Computed values

Compound; Symmetry; Case; Method; Remark; Result
Ge; Fd-3m; under a constant hydrostatic pressure of 4 GPa, in shear on (111) along [11-2], other stresses relaxed, stress and strain counted from the hydrostatic state; DFT (r2SCAN); -; "true shear stress (at 21% shear strain) 5.88 GPa; true shear stress (at 24.5% shear strain) 6.01 GPa; true shear stress (at 28% shear strain) 5.92 GPa; true shear stress (at 31.5% shear strain) 5.89 GPa; true shear stress (at 35% shear strain) 5.71 GPa"
baddeleyite (ZrO2); -; bismuth on the zirconium site, charge +1, atom: Bi with 7 O at 2.08 to 2.33 Å, part of the defect; PBEsol ΔSCF on r2SCAN geometries; "such values missed their lab check, which had only other elements; the frozen core may make Bi's shifts too large; less sure, as charge may have moved towards the hole"; core-level Bi 4f binding-energy shift (relative to Bi on Zr's site at charge -1) 1.23 eV
amorphous InGaZnO4 surface with OH at an areal density of 6.9 nm⁻²; -; "C atom (in C6H18HfN3; bonded to 3 H and N; C-N 1.47 Å) of the adsorbed product of the step O-H* + Hf(NMe2)4 → O-Hf(NMe2)3* + HNMe2, surface coverage 0.86 nm⁻²"; r2SCAN on r2SCAN+rVV10 geometries; "one small patch, and a learned potential made the glass; the surface is metastable, as it has a lower form; the product may have lower forms"; "Bader charge of C (ground state) 0.31 e; Bader charge of C (with the core hole, counting its charge) -0.78 e; adsorbate's gain of Bader electrons with the core hole (which overstates the charge transfer) 0.15"
AlN; -; defect pair of a hydrogen interstitial defect and oxygen on the nitrogen site, spin-1/2 center with charge +1, near-Cs symmetry; DD-PBE0 on HSE06 geometries; this charge is never the stable one; "net spin on all the Al atoms 0.07 electrons; net spin on all the H atoms 0.53 electrons; net spin on all the N atoms 0.38 electrons; net spin on all the O atoms 0.03 electrons"
otherwise hydrogen-terminated 4H-SiC(000-1) surface; -; reaction H(g) + NH2* → NH* + H2(g) (abstraction by a radical) at a surface C atom, H adsorbed on a neighboring C atom, simulation cell of 0.98 nm²; HSE06-D3(BJ)//r2SCAN+rVV10 with a CCSD(T) cluster correction; "r2SCAN+rVV10 missed its lab check on barriers; no saddle was found"; overall barrier (largest rise from any state to a later one, desorption included) 0.09 eV
t-HfO2 (112) slab in vacuum (P42/nmc, 8 cation layers); -; HCl adsorbed on both surfaces at 1 per 36 Å² each, indexed to lattice parameters 3.6, 3.6 and 5.2 Å; r2SCAN+rVV10; "not checked against measurements; it may have no barrier to the lower form; only metastable"; "mean cation Bader charge in cation layer 1 (counted from the surface, mean of both faces) 2.61 e; mean cation Bader charge in cation layer 2 (counted from the surface, mean of both faces) 2.64 e; mean cation Bader charge in cation layer 3 (counted from the surface, mean of both faces) 2.68 e; mean cation Bader charge in cation layer 4 (counted from the surface, mean of both faces) 2.67 e"
gas-phase ion-pair formation e⁻ + Rh(acac)(chd) → Rh(acac)⁻ + chd⁺ + e⁻; -; acac: acetylacetonato, chd: 1,3-cyclohexadiene; B2GP-PLYP-D3(BJ)//ωB97X-D3(BJ); "not checked against measurements; the double hybrid and the other functionals disagree; a ground state's spin is unsure"; thermochemical threshold energy at 0 K 11.17 eV
O-vacancy defect in amorphous In2O3; -; per-site values, averaged; DFT (r2SCAN); "a learned potential made the glass; not checked against measurements; the RPA puts such levels lower in energy; leaves out sites that trap nothing, so probably too deep for the whole film; some of its traps are shallow in r2SCAN, and may ionise in a larger cell"; "transition level below conduction band (+2/0) -0.67 eV; transition level below conduction band (+2/0, after any downhill hop at each charge) -0.90 eV; transition level below conduction band (+2/0, with both charges kept at one site) -0.56 eV"
gaseous SF6; -; name: sulfur hexafluoride; ωB97M-V//ωB97X-D3(BJ); -; "F 2p share of the extra electron's orbital in the relaxed anion 60 %; S 3s share of the extra electron's orbital in the relaxed anion 32 %; S 3p share of the extra electron's orbital in the relaxed anion 4 %; root-mean-square radius of the extra electron's orbital in the relaxed anion 1.7 Å"
hydroxylated α-Al2O3(0001) (15.3 bridging OH/nm²); -; "surface O atom (bonded to 2 Al, and to Mo of the adsorbate; level with the adsorbate-free surface's top heavy atom) beside the adsorbed product of the step O-H* + MoOCl4 → O-MoOCl3* + HCl, surface coverage 0.73 nm⁻²"; r2SCAN+rVV10; the product may have lower forms; "shortest bond length O-Al 1.88 Å; longest bond length O-Al 1.96 Å; bond length O-Mo (to the adsorbate) 1.88 Å"
α-cristobalite SiO2(101) surface with 4.9 single silanol groups per nm²; -; band of the symmetric C-H stretch of CH3 bonded to N (2 modes per cell) at the reacting site after the step O-H* + SiMe2(NMe2)2 → O-SiMe2(NMe2)* + HNMe2, A_cell = 1.6 nm²; rev-vdW-DF2; the product may have lower forms; mean length of the stretching bonds 1.107 Å
NH2(ads) on Ni(111); -; lateral cell area: 0.85 nm²; optB88-vdW//rev-vdW-DF2; not checked against measurements; mean formation energy per adsorbate (9.4 per nm², against NH3(g) and H2(g)) -0.25 eV
gas-phase reaction Sn(tBu)(NMe2)3 + H2O → Sn(tBu)(NMe2)2(OH) + HNMe2; -; -; CCSD(T)//PBE0-D3(BJ); not checked against measurements; reaction enthalpy at 298 K -27.5 kJ/mol
the aqueous cleavage of the Si-O bond of SiF3-OSi(NH2)3 (a cluster model of silicon oxynitride) by OH⁻; -; 3 further explicit waters, etchant at 1 mol/L, an alternative to the lowest path found, associative path; LC-ωPBE-D3(BJ)/SMD//B3LYP-D4; this method missed its lab check; Gibbs energy barrier at 25 °C (largest rise from the reactants or any minimum reached first) 56.0 kJ/mol
Si(110):Cl; -; reaction SiCl2(g) + Cl* → SiCl3* (insertion in a surface bond) at a surface Si atom, lateral cell area of 1.25 nm²; transition-state theory on r2SCAN+rVV10; "not checked against measurements; includes the strain of a crowded layer"; "log10 of the rate of crossing the barrier in s⁻¹ (from the gas at 1 Torr, per free site, 400 °C) -6.0; log10 of the rate of crossing the barrier in s⁻¹ (from the gas at 1 Torr, per free site, 600 °C) -4.4; log10 of the rate of crossing the barrier in s⁻¹ (from the gas at 1 Torr, per free site, 800 °C) -3.3; log10 of the rate of crossing the barrier in s⁻¹ (from the gas at 1 Torr, per free site, 1000 °C) -2.5; log10 of the rate constant of crossing the barrier in s⁻¹ (from the adsorbed state, 400 °C) 2.4; log10 of the rate constant of crossing the barrier in s⁻¹ (from the adsorbed state, 600 °C) 4.4"
bond scission in SiFN(CH3)2* giving N(CH3)2* and SiF* on C49-TiSi2(021) terminated by Si atoms (lattice constants a < c < b); -; -; r2SCAN+rVV10//rev-vdW-DF2; not checked against measurements; reaction energy (each species adsorbed separately) -0.43 eV
Ir; Fm-3m; Fe substituting for Ir at the (111) coherent twin boundary; DFT (r2SCAN); -; "Bader charge of Fe (on the site nearest the fault plane) 0.88 e; distance from Fe to its nearest atom (on the site nearest the fault plane) 2.701 Å; Bader charge of Fe (far from the fault) 0.89 e; distance from Fe to its nearest atom (far from the fault) 2.699 Å; relaxation volume (far from the fault) -1.5 Å³"
Ti-doped tetragonal ZrO2 (P42/nmc) with 6.25% of the cation sites substituted; -; fully relaxed, single Zr30Ti2O64 SQS; DFT (PBEsol); "not checked against measurements; the cell is held, and may deform if free"; mean optical permittivity 5.65
Mo(110) (clean surface); -; "surface Mo atom (bonded to 10 Mo, and to W of the adsorbate; level with the adsorbate-free surface's top heavy atom; one of 2 alike) beside the adsorbed product of the step WF4* → WF3* + F* (earlier: WF6 dissociates at its bond to F, then the fragment gives F to the face), surface coverage 0.89 nm⁻²"; r2SCAN+rVV10; the product may have lower forms; "shortest bond length Mo-Mo 2.66 Å; longest bond length Mo-Mo 3.22 Å; bond length Mo-W (to the adsorbate) 2.55 Å"
ordinary Si-Si bond near the interface between SiO2 and Si(001) (model 2); -; 1.9 Å into the Si from interface 1, total charge 0, reaction: Si-Si + H2O → Si-OH + H-Si; DFT (r2SCAN); "one path at one site in one model; not checked against measurements"; "energy of the initial state relative to the neutral site alone and H2O in the gas -0.17 eV; energy of the transition state relative to the neutral site alone and H2O in the gas 1.58 eV; energy of the final state relative to the neutral site alone and H2O in the gas -0.62 eV"
dissociation step *CH2OH → *CH2 + *OH on the (211) facet of Rh; -; -; rev-vdW-DF2; -; "C-O distance in the transition state (breaking bond) 2.40 Å; magnitude of the transition state's imaginary frequency (rigid slab) 144 cm-1; net Bader charge on the adsorbate in the transition state -0.36 e; zero-point correction to the forward barrier -0.13 eV"
gaseous RuHCl; -; name: chlorohydridoruthenium; ωB97M-V//ωB97X-D3(BJ); -; "Ru 4d share of the extra electron's orbital in the relaxed anion 48 %; Ru 5s share of the extra electron's orbital in the relaxed anion 45 %; H 1s share of the extra electron's orbital in the relaxed anion 5 %; root-mean-square radius of the extra electron's orbital in the relaxed anion 1.7 Å"
aqueous [Sr(OH)(H2O)7]⁺ ion; -; SAP geometry, singlet spin state; ωB97M-V/SMD//B3LYP-D4 with 12 explicit outer waters; -; mean total intrinsic atomic orbital charge on the outer waters 0.18 e
Ge–Sn bond cleavage in Ge(OH)3-SnH3 (a cluster model of GeSn) by HF2⁻ in aqueous solution; -; with 3 extra explicit water molecules and 1 M etchant, via an associative route; ωB97M-V/C-PCM//B3LYP-D4; this method missed its lab check; "Gibbs energy of the reactant complex relative to the separated reactants (25 °C) 11.7 kJ/mol; Gibbs energy of the first transition state relative to the separated reactants (Ge-F forms, 25 °C) 35.9 kJ/mol; Gibbs energy of the first intermediate relative to the separated reactants (adduct, 25 °C) 27.3 kJ/mol; Gibbs energy of the second transition state relative to the separated reactants (Ge-Sn breaks, 25 °C) 91.5 kJ/mol; Gibbs energy of the second intermediate relative to the separated reactants (with the bond broken and a new group on the center, 25 °C) 86.3 kJ/mol; Gibbs energy of the third transition state relative to the separated reactants (Ge-F forms and H transfer, 25 °C) 92.3 kJ/mol"
electron-induced heterolytic cleavage WO2I → WO2⁺ + I⁻ in the gas phase; -; -; B2GP-PLYP-D3(BJ)//ωB97X-D3(BJ); not checked against measurements; thermochemical threshold energy at 0 K 9.29 eV
surface dissociation step AlClI2* + * → AlClI* + I* on Al/Sc-terminated Al3Sc(111); -; -; optB88-vdW//rev-vdW-DF2; this method puts whole depositions too far uphill; reaction energy (each species adsorbed separately) -0.10 eV
bare W(110) slab; -; "reaction [C2H3O2]* + MoF6 → F* + [C2H3O2]MoF5* at a full inhibitor layer of acetic acid (bound by AcOH → C2H3O2* + ½ H2; 7.4 per nm²), slab cell with a surface area of 1.48 nm²"; rev-vdW-DF2//r2SCAN+rVV10; not checked against measurements; "transition-state energy (relative to the separated reactants) 2.08 eV; reaction energy (from the separated reactants to the adsorbed products) -0.40 eV"
dissociative attachment process e + HfClBr3 → Br⁻ + HfClBr2 in the gas phase; -; -; B2GP-PLYP-D3(BJ)//ωB97X-D3(BJ); not checked against measurements; thermochemical threshold energy at 0 K 1.39 eV
MgZn2-type ZrRu2; -; relaxed using the r2SCAN functional; DFT (PBEsol); -; mean Fermi velocity 2.38 ×10⁵ m/s
gaseous Al(acac)I2; -; 10 Pa in 100 Pa of N2, acac: acetylacetonate; unimolecular rate theory on PBE0-D3(BJ); "the same calculation in ωB97M-V missed its lab check on main-group rates; faster routes may be missing"; "log10 of an upper bound on the total one-step unimolecular decomposition rate in s⁻¹ (100 °C) -28.1; log10 of an upper bound on the total one-step unimolecular decomposition rate in s⁻¹ (200 °C) -17.6; log10 of an upper bound on the total one-step unimolecular decomposition rate in s⁻¹ (300 °C) -11.7; log10 of an upper bound on the total one-step unimolecular decomposition rate in s⁻¹ (400 °C) -7.9; temperature at which an upper bound on the total one-step unimolecular decomposition rate reaches 0.01 s⁻¹ 640 °C"
a-Ga-Zn-O (cation ratio Ga:Zn = 2:1); -; "O atom (bonded to 3 Ga and 1 Zn; 3.23 Å from the defect) at interstitial H (charge -1; as H on metal; nearest metals Zn at 1.7 Å, Zn at 1.8 Å, Zn at 1.9 Å, Ga at 3.1 Å and Ga at 3.5 Å)"; DFT (r2SCAN); "such values missed their lab check; a learned potential made the glass; usually not the lowest form at this charge; includes a lasting rearrangement of the glass"; "quadrupole coupling C_Q of ¹⁷O -1.91 MHz; field-gradient asymmetry η 0.49"
BAs; F-43m; slip by 1/6[11-2] on the (111) plane, glide set, εxx = εyy = −2% with z along the slip-plane normal; DFT (r2SCAN); -; slip vector length 1.914 Å